crystal & system & functional & remark & result \\
\hline
monoclinic HfO$_2$ & indium–carbon complex (InHf–CO), charge +3, at a 3-fold site of O, C1 symmetry, local vibrational mode: the 3rd highest of 3 & r²SCAN & its lab check passed, but had no case like this; the structure may be metastable in r2SCAN & mode frequency (harmonic) 871 cm-1; harmonic LVM frequency (defect carbon as ¹³C instead of ¹²C) 854 cm-1 \\
surface reaction CH$_2$CHC(ads) → CHCHC(ads) + H(ads) on C49-TiSi$_2$(021) with Si termination (lattice parameters a < c < b) & - & RPBE//rev-vdW-DF2 & not checked against measurements & ΔE of reaction with adsorbates at infinite separation -0.13 eV \\
a-In–Ga–Zn–O with cation ratio In:Ga:Zn = 1:1:4 & O atom (bonded to 4 Zn; 2.66 Å from the defect) at interstitial H (charge -1; as H on metal; nearest metals Zn at 1.7 Å, Zn at 1.8 Å, Zn at 2.2 Å, Zn at 2.7 Å and Zn at 2.9 Å) & r²SCAN & not checked against measurements; a learned potential made the glass; usually not the lowest form at this charge; without the cell's charged background, about 0.2 eV higher per unit of positive charge; with the core hole its sign may differ & initial-state O 1s core-level shift (CLS) from the mean O binding energy in the defect-free film 0.01 eV; initial-state ΔBE(O 1s) vs. the same atom without the defect -0.07 eV \\
unsupported 8-cation-layer (001) slab cleaved from ferroelectric o-Hf$_{0.5}$Zr$_{0.5}$O$_2$ (Pca21) & H$_2$O coverage of 2 per 26 Å² on each side, polar axis along [001], Hf and Zr on alternating planes, faces identified by the as-cut polarization & r2SCAN+rVV10 & not checked against measurements; the film left that phase as it relaxed, and what it became depends on the search & surface excess energy per unit area relative to the parent crystal and gaseous H$_2$O at 0 K, averaged over both sides -0.116 J/m^2; total energy referenced to the bulk monoclinic (P21/c) crystal and isolated H$_2$O molecules at T = 0 K 15.5 meV per cation \\
MoO$_2$F$_2$ + H → MoO$_2$F + HF reaction with all species adsorbed on Mo(110) & - & r2SCAN+rVV10//rev-vdW-DF2 & this method puts whole depositions too far uphill & ΔE of reaction with adsorbates at infinite separation 1.52 eV \\
rhombohedral InGaZnO$_4$ (R3m) with Ti substituting for 25% of the In (3.1×10²¹ dopants per cm³) & Ga and Zn on separate crystal planes, periodically arranged neutral dopants, cell fixed to the undoped r2SCAN one, spin-orbit interaction omitted & r²SCAN & not checked against measurements; dopant states pin the Fermi level, so the carrier count is an estimate & energy shift of the top of the valence band on doping, with the cores of the host atoms lined up 0.021 eV; spectral weight P$_{Km}$(k) of the valence band edge state 98 %; Ti contribution to the valence band maximum 0.1 %; exchange splitting of the valence band maximum (minority minus majority spin) 0.000 eV; ΔE$_{CBM}$ (doped minus undoped, host cores aligned) 0.236 eV; CBM spectral weight 91 % \\
the aqueous cleavage of the Si-O bond of Si(CH=CH2)(OH)2-OSiH3 (a cluster model of a low-k film or a silane's monolayer) by acid hydrolysis with H3O⁺ & 3 further explicit waters, etchant at 1 mol/L, an alternative to the lowest path found, direct path with no adduct & LC-ωPBE-D3(BJ)/SMD//B3LYP-D4 & this method missed its lab check; probably too high, as the hydronium must stay beside the bond & ΔG‡(25 °C, largest rise from reactants or any earlier minimum) 102.3 kJ/mol \\
GeO$_2$ in its anatase form & fully relaxed, space group I41/amd & r2SCAN+rVV10 & not checked against measurements & average Ge–ligand bond length 1.885 angstrom; minimum Ge bond distance d$_{min}$ 1.873 angstrom; effective coordination number of Ge 6; maximum Ge displacement from the ideal position 0.00 angstrom; maximum O displacement from the ideal position 0.00 angstrom \\